amorphous indium-zinc oxide (2:1 In:Zn), O atom (bonded to 4 In at 2.19 to 2.29 Å), quenched sample no. 7, free of defects
functional: DFT (r2SCAN)
remark: such values missed their lab check; a learned potential made the glass
quadrupole coupling C_Q of ¹⁷O: -1.98 MHz
field-gradient asymmetry η: 0.84

low-density non-crystalline InGaZnO₄ (mass density 5.53 g/cm³), Ga atom (bonded to 4 O; to 5 O without the defect; 3.71 Å from the defect) at an O vacancy holding two H (charge 0; as two H on metals; the missing O was bonded to 3 In and 1 Ga; nearest metals Ga at 1.9 Å, In at 2.3 Å, In at 2.4 Å, In at 2.8 Å and Zn at 3.3 Å)
functional: LAK on r²SCAN geometries
remark: such values missed their lab check; a learned potential made the glass; includes a lasting rearrangement of the glass
quadrupole coupling C_Q of ⁷¹Ga: 14.7 MHz

Sc_Ti at the 180° domain wall parallel to (100) in the tetragonal phase of BaTiO₃, pseudomorphic to SrTiO₃, q = -1, defect coordinates (0.5, 0.5, 0.5) referred to the non-polar parent structure, defect coverage of one per 65 Å² of wall, planar wall displacement
functional: r²SCAN+rVV10
remark: not checked against measurements; uncorrected for its images' field, which can attract the wall
barrier for the wall to step through the defect (easier direction): 0.155 eV
barrier for the wall to step through the defect (harder direction): 0.155 eV
highest overall climb for the wall to pass the defect (easier direction): 0.352 eV
highest overall climb for the wall to pass the defect (harder direction): 0.353 eV

aqueous conversion of [Ti(H3SiO4)2(OH)3(H2O)]⁻ (octahedral, singlet, ligand bound by 2 O, protonated at O ×6) to [TiO(H3SiO4)2(OH)]⁻ (tetrahedral, singlet, ligand bound by 2 O, protonated at O ×6), balanced by liquid water; ligand, in any protonation state: silicate
functional: ωB97M-V/SMD//B3LYP-D4 with no outer waters
remark: not checked against measurements
standard Gibbs energy change at 25 °C: -19.1 kJ/mol

ZrO₂ on Si(001) with an interfacial SiO₂ layer, O atom (bonded to 1 Si at 1.61 Å and 1 Zr at 2.05 Å with an angle of 95°; 2.1 Å from the defect's centre; 2.4 Å into the amorphous SiO2 from the SiO2/ZrO2 interface nearest the channel's upper face) at interstitial H (charge -1; 2.8 Å into the amorphous SiO2 from the Si/SiO2 interface at the channel's upper face) in a stack
functional: r²SCAN ΔSCF on HSE06 geometries
remark: atoms' shifts narrowly missed their lab check; one small model of the interface; atoms move off their sites
core-level O 1s binding-energy shift (relative to the mean line inside the amorphous SiO2 on the channel's upper face without the defect): -2.27 eV

cation–anion codoped Pca2₁ Hf₀.₅Zr₀.₅O₂ (Al on 6.25% of cation sites, Cl on 3.12% of anion sites), zero external stress, random alloy modelled by one Hf₁₅Zr₁₅Al₂O₆₂Cl₂ SQS
functional: hybrid DFT (HSE06)
remark: not checked against measurements
calculated band gap (counting any defect levels): 5.60 eV

diamond(110) with H covering the rest of the surface, reaction C2H2(g) → C2H2* (addition to dangling bonds; one C atom bonds to the bare site) at a bare C atom, hydrogen attached to an adjacent carbon atom, in-plane cell area 1.07 nm²
functional: transition-state theory on r²SCAN+rVV10
remark: this method missed its lab check on barriers
log10 of the rate of crossing the barrier in s⁻¹ (from the gas at 1 Torr, per free site, 700 °C): 1.3
log10 of the rate of crossing the barrier in s⁻¹ (from the gas at 1 Torr, per free site, 900 °C): 1.6
log10 of the rate of crossing the barrier in s⁻¹ (from the gas at 1 Torr, per free site, 1100 °C): 1.9

MgO (space group Fm-3m), Na on Mg's site next to Na on Mg's site, in its lowest form at each charge
functional: hybrid DFT (HSE06)
remark: the supercell may bias an open shell's anisotropy; not checked against measurements
lowest principal value of the elastic dipole (positive if it expands the crystal) (charge -1, Fermi level at the valence band top): 9.3 eV
middle principal value of the elastic dipole (positive if it expands the crystal) (charge -1, Fermi level at the valence band top): 12.9 eV
highest principal value of the elastic dipole (positive if it expands the crystal) (charge -1, Fermi level at the valence band top): 13.9 eV

a-SiO₂ slab carrying 1.4 free OH per nm² of surface, etch step (*O)2Si(OH)2 + H2O(g) → (*O)Si(OH)3 + *OH (H2O breaking the Si-O back bond, with a neighbouring group of the surface as the proton's relay; once the site has reacted with 1 H2O), reacting Si initially has O nearest neighbors at 1.61, 1.63, 1.63 and 1.64 Å and loses its bond to the one at 1.63 Å, 1.45 nm² cell
functional: r²SCAN+rVV10
remark: one patch of a glass that a learned potential made; one site of one small amorphous model; the surface is metastable, as it has a lower form
highest occupied level of the slab (before the step, relative to vacuum): -7.82 eV
lowest unoccupied level of the slab (before the step, relative to vacuum): -1.82 eV

sulfur-substituted monoclinic Hf₀.₅Zr₀.₅O₂, space group P21/c, with S on 1.56% of anion sites, zero external stress, random alloy modelled by one Hf₁₆Zr₁₆O₆₃S SQS
functional: r²SCAN+rVV10
effective coordination number of S: 3.3
mean bond length of S: 2.469 Å

Mo3Al (space group Pm-3n), Ni on Mo's site
functional: PBEsol on r²SCAN geometries
remark: not checked against measurements
solution energy (against bulk Ni and bulk Mo): 1.15 eV

H₂S/zb-ZnS(110) (one molecule per top-layer Zn, 1/3 dissociated into SH and H), band of the Mo-Cl stretch of Cl bonded to Mo (mixed with the skeletal bend at Mo bonded to Cl, two O and S; one mode per cell) at the reacting site after the step S-H* + MoO2Cl2 → S-MoO2Cl* + HCl, in-plane cell area of 1.2 nm²
functional: DFT-PBEsol
remark: not checked against measurements; the product may have lower forms; rough, from few k-points
infrared intensity (per cell, summed over both in-plane directions): 76 km/mol

single Ta atom adsorbed at an A-type, square-microfaceted step of Rh(111)
functional: transition-state theory on PBEsol
remark: the same calculation in r2SCAN+rVV10 missed its lab check on barriers; the adatom is metastable, as it's lower once it enters or rearranges the surface; the prefactor is assumed, and may be tenfold off
rate per path of descending the step by exchange (25 °C): 2.5e+07 s⁻¹
rate per path of descending the step by exchange (100 °C): 2.5e+08 s⁻¹
rate per path of descending the step by exchange (250 °C): 3.5e+09 s⁻¹
rate per path of descending the step by exchange (400 °C): 1.5e+10 s⁻¹

bulk PbF2 (space group Fm-3m), etch reaction PbF2(s) + 2 NH3(g) → PbF2(NH3)2(g)
functional: HSE06-D3(BJ)//r²SCAN+rVV10
remark: only r2SCAN+rVV10 has a lab check's verdict
overall reaction energy per atom removed: 0.94 eV

clean Si(111)-2×2 adatom surface, reaction SbCl3(g) → SbCl2* + Cl* (dissociative adsorption; SbCl2 goes to the Si rest atom and Cl to the Si adatom) at an adatom and the nearest rest atom (bare Si and bare Si), A = 1.54 nm² per surface cell
functional: HSE06-D3(BJ)//r²SCAN+rVV10
remark: r2SCAN+rVV10 missed its lab check on barriers; other bonds change too
reverse barrier: 1.27 eV

clean (110) surface of tungsten, surface W atom (bonded to 10 W, and to N of the adsorbate; 0.1 Å above the adsorbate-free surface's top heavy atom) beside intact adsorbed BuNH2, adsorbed at an areal density of 0.88/nm²
functional: r²SCAN on r²SCAN+rVV10 geometries
Bader charge of W (ground state): 0.24 e
Bader charge of W (with the core hole, counting its charge): -0.34 e

boron substituting for carbon with added hydrogen close to the interface of SiO₂ with the (0001) and (000-1) faces of 4H-SiC, depth 6.4 Å in the 4H-SiC, SiO₂ on Si-face (0001), interface 1
functional: DFT (r2SCAN)
remark: one site in one model; the passivant doesn't stay bonded at the defect; not checked against measurements
binding energy (positive if bound) relative to interstitial H 7.0 Å into the 4H-SiC (Fermi level at the CBM of 4H-SiC): -0.36 eV

tetragonal P42/nmc HfO₂ with La substituting 6.25% of the cation sites and charge-compensating vacancies on 1.56% of the O sites, coherent with the (111) plane of the polar phase at +1% biaxial strain, in its own most stable orientation, one SQS supercell (Hf₃₀La₂O₆₃)
functional: r²SCAN+rVV10
remark: this method missed its lab check; the tetragonal cell is distorted, and is tetragonal only on average
energy relative to the polar Pca21 film: 26.0 meV per formula unit

(1̄11) facet of monoclinic HfO₂ hydroxylated to 2.3 terminal and 2.3 bridging OH sites per nm², band of the Hf-O stretch of OH bonded to two Hf (mixed with the bend of OH bonded to two Hf; the higher in wavenumber of 2 such; one mode per cell) at the reacting site before the step O-H* + O-HfCl3* → (O)2HfCl2* + HCl (earlier: HfCl4 binds at O-H and loses Cl as HCl), in-plane cell area of 1.3 nm²
functional: rev-vdW-DF2
remark: not checked against measurements; less sure, as it couples to atoms that were held
infrared intensity (per cell, field normal to the surface): 0.2 km/mol

amorphous indium-gallium oxide (2:1 In:Ga), In atom (bonded to 6 O; 3.63 Å from the defect) at an O vacancy with one H 2.6 Å away (charge -1; as H on metal; the missing O was bonded to 3 In and 1 Ga; the metals nearest to the vacant site are In at 1.7 Å, Ga at 2.2 Å, In at 2.2 Å, Ga at 2.5 Å and Ga at 3.5 Å)
functional: LAK on r²SCAN geometries
remark: such values missed their lab check, which had only other elements; a learned potential made the glass; metals trap two of the electrons, and in HSE06 such forms are almost never as stable as charge +1; the sign means little, as η is near 1
quadrupole coupling C_Q of ¹¹⁵In: -75 MHz

the gas-phase dissociative ionization e⁻ + Co(CO)(NO)(N2) → Co(NO)(N2) + CO⁺ + 2 e⁻
functional: CCSD(T)//ωB97X-D3(BJ)
remark: not checked against measurements; some of this molecule's thresholds have a large triples correction
thermochemical threshold energy at 0 K: 15.68 eV

entrance-channel complex of the gas-phase TaH₂(CH₃O)₃ + AlH₃ → TaH₃(CH₃O)₂ + AlH₂(CH₃O) exchange reaction, S = 0
functional: ωB97X-D3(BJ)
entropy at 298 K and 1 bar relative to the separated reactants: -157.2 J/(mol K)
Ta-Al distance (additional bond between the two reactants): 2.79 Å
Ta-Al Mayer bond order (additional bond between the two reactants): 0.47
H-Al distance (additional bond between the two reactants): 1.70 Å
H-Al Mayer bond order (additional bond between the two reactants): 0.49
total Hirshfeld charge on the first reactant's atoms: 0.13 e

β-Si₃N₄ (0001) surface without adsorbates, C atom (bonded to O and Mo, and to N of the surface; one of 2 alike) of intact adsorbed Mo(CO)6, adsorbed at an areal density of 0.67/nm²
functional: PBEsol ΔSCF on r²SCAN+rVV10 geometries
remark: not checked against measurements; the surface is metastable, as it has a lower form; at best metastable, as a reacted form is lower; less sure, as electrons probably drifted into a level that the hole pulls down
core-level C 1s binding-energy shift (relative to C bonded to O and Mo in gaseous hexacarbonylmolybdenum): -0.91 eV

zinc blende GaN with Zn on 16.7% of the cation sites and Ge on 16.7% of the cation sites, stress-free, one quasi-random Ga32Zn8Ge8N48 cell
functional: r²SCAN+rVV10
mean Bader charge of Ga: 1.66 e
mean Bader charge of Ge: 2.06 e
mean Bader charge of Zn: 1.11 e
mean Bader charge of N: -1.63 e